Ni(NH3)(OH)(H2O)4⁺ (aq), octahedral, S = 1 by ωB97M-V/SMD//B3LYP-D4 with no outer waters → Wiberg bond index between Ni and coordinated ammonia 0.21, Wiberg bond index (WBI) between Ni and the hydroxo ligand 0.27, Ni–OH2 Wiberg bond index 0.14